r2SCAN run on CuCd2InS4 [I-42m, no. 121] finished: r2SCAN electronic dielectric constant = 7.13
HSE06 run on As4Se3 [Pnma, no. 62] finished: calculated VBM–CBM gap = 2.03 eV
r2SCAN run on Ti3W [P4/mmm, no. 123] finished: surface energy weighted by Wulff facet area fractions = 2.00 J/m², largest {hkl} Wulff area fraction = 27 %, particle flatness (Wulff model) = 1.21, Wulff shape elongation = 1, Wulff crystal sphericity = 0.93, E_form (5 nm NP) = 0.352 eV/atom
r2SCAN run on Ca3Au4Ga4(011) slab [Immm, no. 71] (remark: on (011), O next to Ca, H to Ca and Ga) finished: H2O dissociated-state energy with the fragments next to each other (r2SCAN meta-GGA) = -1.87 eV
r²SCAN+rVV10 run on SrAg3As2 [C2/m] finished: atomic volume = 21.2 Å³/atom
r2SCAN run on B2 LiMg [Pm-3m, no. 221] finished: formation energy from the elements = -0.05 eV/atom
r2SCAN run on MnMoN2(110) slab [Pbcm, no. 57] finished: surface energy γ = 2.33 J/m²
r²SCAN+rVV10 run on AgMgInSe3(100) slab [C222_1, no. 20] finished: surface energy γ = 0.56 J/m²